DFT results

1. Cu₄Zn₅ (I4/mmm, tetragonal), under biaxial strain of +2% in the (001) plane: PET-MAD-S 1.6 (machine-learned potential) (remark: doubtful: it relaxed to a cell whose proportions differ from the given one's by over 8%) strain energy per atom 1.389 meV/atom, mean biaxial stress (tension positive) 0.491 GPa
2. MoNi₇ (Fm3̄m, cubic), under biaxial strain of -4.5% in the (001) plane: MACE-MPA-0 (machine-learned potential) strain energy per atom 46.07 meV/atom, mean biaxial stress (tension positive) -16.08 GPa
3. Si (Ia3̄, cubic), under uniaxial strain of +3% in the [110] direction: TM strain energy per atom 7.855 meV/atom, axial stress under uniaxial loading (tensile positive) 4.682 GPa
4. CoNiSi₄ (Pmmn, orthorhombic), under biaxial strain of -1.5% in the (100) plane: GFN1-xTB (tight binding) (remark: doubtful: it relaxed to a cell whose proportions differ from the given one's by over 8%) strain energy per atom 2.939 meV/atom, mean biaxial stress (tension positive) -2.608 GPa
5. AlB₅N₆ (P3m1, trigonal), (101̄0) biaxial strain, ε_∥ = -3.6%, ε_⊥ = 0: DFT (r2SCAN) strain energy per atom 55.51 meV/atom, mean biaxial stress (tension positive) -39.58 GPa
6. Na₄BaAs₂ (R3̄m, rhombohedral), under biaxial strain of +1% in the (101̄0) plane: SevenNet-0 (machine-learned potential) strain energy per atom 0.557 meV/atom, mean biaxial stress (tension positive) 0.314 GPa
7. BaMnOsO₆ (P312, trigonal), under biaxial strain of -3% in the (0001) plane: SevenNet-0 (machine-learned potential) strain energy per atom 13.57 meV/atom, mean biaxial stress (tension positive) -4.585 GPa
8. SrMg₂Ag₄ (I4/mmm, tetragonal), under uniaxial strain of +3% in the [110] direction: PET-OMat-S (machine-learned potential) strain energy per atom 3.471 meV/atom, axial stress under uniaxial loading (tensile positive) 1.688 GPa
9. NbOBrI₂ (C2/m, monoclinic), under biaxial strain of -0.5% in the (010) plane: MACE-MPA-0+D3(BJ) (machine-learned potential) strain energy per atom 0.149 meV/atom, mean biaxial stress (tension positive) -0.170 GPa
10. orthorhombic BeSiN₂ (Pna2₁, orthorhombic), (010) biaxial strain, ε_∥ = -1.5%, ε_⊥ = 0: PET-MAD-S 1.6 (machine-learned potential) strain energy per atom 7.340 meV/atom, mean biaxial stress (tension positive) -9.616 GPa
11. Pt4Ni5 (I4/mmm), +1.6% biaxial strain in the (001) plane: SevenNet-l3i5 (machine-learned potential) strain energy per atom 4.521 meV/atom, mean biaxial stress (tension positive) 3.380 GPa
12. Ba₂ZnSeO₆ (Fm3̄m, cubic), under uniaxial strain of +2.4% in the [001] direction: DFT (PBEsol) strain energy per atom 1.285 meV/atom, axial stress under uniaxial loading (tensile positive) 1.640 GPa
13. α-BaCu₂Se₂, under biaxial strain of +1.5% in the (001) plane: DFT-LDA strain energy per atom 3.437 meV/atom, mean biaxial stress (tension positive) 1.804 GPa
14. Sr3GeO (Pnma), -0.75% biaxial strain in the (001) plane: DFT (PBEsol) strain energy per atom 0.923 meV/atom, mean biaxial stress (tension positive) -0.725 GPa
15. AgCuZnGeTe₄ (I4̄, tetragonal), under biaxial strain of -1% in the (001) plane: SevenNet-0 (machine-learned potential) strain energy per atom 0.631 meV/atom, mean biaxial stress (tension positive) -0.334 GPa
16. Sr₉Cd₄Bi₉ (Pbam, orthorhombic), under biaxial strain of +2% in the (010) plane: MACE-MPA-0 (machine-learned potential) strain energy per atom 4.645 meV/atom, mean biaxial stress (tension positive) 1.008 GPa
17. Hg3Zn3Se4Te2 (P3m1), +3% biaxial strain in the (0001) plane: PET-MAD-S 1.6 (machine-learned potential) strain energy per atom 12.56 meV/atom, mean biaxial stress (tension positive) 2.340 GPa
18. Sr₃In₂O₆ (I4/mmm, tetragonal), under biaxial strain of +1.5% in the (001) plane: MACE-MPA-0 (machine-learned potential) strain energy per atom 4.506 meV/atom, mean biaxial stress (tension positive) 2.870 GPa
19. pyrochlore Y₂Ru₂O₇, under uniaxial strain of -1% in the [001] direction: PET-OMat-S (machine-learned potential) strain energy per atom 0.852 meV/atom, axial stress under uniaxial loading (tensile positive) -2.306 GPa
20. Y₂WMoSi₂C (Cm, monoclinic), +2% strain along the [001] axis, no transverse cell relaxation: PET-OMAD-S (machine-learned potential) strain energy per atom 4.466 meV/atom, axial stress under uniaxial loading (tensile positive) 4.067 GPa
21. Ag₂SnSiTe₄ (P1, triclinic), under uniaxial strain of +4.5% in the [010] direction: DFT (PBEsol) strain energy per atom 2.565 meV/atom, axial stress under uniaxial loading (tensile positive) 0.528 GPa
22. C₃S₂ (Cmce, orthorhombic), +1.5% shear, axes [100] and [010]: r²SCAN+D3(BJ) strain energy per atom 0.047 meV/atom, shearing stress 0.046 GPa
23. SnSSe (P6₃mc, hexagonal), under biaxial strain of +1% in the (0001) plane: PET-OMat-S+D3(BJ) (machine-learned potential) strain energy per atom 1.968 meV/atom, mean biaxial stress (tension positive) 1.308 GPa
24. CsGeO₆Cl (P312, trigonal), under uniaxial strain of -0.8% in the [112̄0] direction: DFT (r2SCAN) strain energy per atom 0.547 meV/atom, axial stress under uniaxial loading (tensile positive) -1.245 GPa
25. MgSnP₂O₈ (C2/m, monoclinic), under biaxial strain of -0.5% in the (010) plane: DFT (r2SCAN) strain energy per atom 0.457 meV/atom, mean biaxial stress (tension positive) -0.767 GPa
26. LuVNO (P4/mmm), +4.5% biaxial strain in the (001) plane: PET-OMat-S (machine-learned potential) strain energy per atom 53.42 meV/atom, mean biaxial stress (tension positive) 13.95 GPa
27. Rb₂GeClBr₅ (I4mm, tetragonal), (001) biaxial strain, ε_∥ = +2.4%, ε_⊥ = 0: DFT (PBEsol) strain energy per atom 2.626 meV/atom, mean biaxial stress (tension positive) 0.577 GPa
28. Ba₂SeH₂ (I4/mmm, tetragonal), under uniaxial strain of -1.6% in the [100] direction: PET-MAD-S 1.6 (machine-learned potential) strain energy per atom 1.575 meV/atom, axial stress under uniaxial loading (tensile positive) -1.305 GPa
29. GeSi₇ (R3̄m, rhombohedral), under biaxial strain of +1.6% in the (0001) plane: SevenNet-l3i5 (machine-learned potential) strain energy per atom 4.191 meV/atom, mean biaxial stress (tension positive) 1.744 GPa
30. La₂Au₃Al₄Ge (P4̄m2, tetragonal), under uniaxial strain of -2% in the [100] direction: PET-OMat-S (machine-learned potential) strain energy per atom 2.847 meV/atom, axial stress under uniaxial loading (tensile positive) -2.128 GPa
31. NaLiMgZrSe₄ (P2/m, monoclinic), -1.5% strain along the [100] axis, no transverse cell relaxation: CHGNet 0.3.0 (machine-learned potential) strain energy per atom 0.932 meV/atom, axial stress under uniaxial loading (tensile positive) -0.836 GPa
32. B2 LuZn (Pm-3m), -2.4% biaxial strain in the (001) plane: CHGNet 0.3.0 (machine-learned potential) strain energy per atom 4.039 meV/atom, mean biaxial stress (tension positive) -1.226 GPa